{"formula": "(11-20) ordered CdSe0.5Te0.5 surface", "sg": "No. 156", "case": "4.5 Å thick film", "xc": "HSE06@PBE", "electron affinity [eV]": 3.37}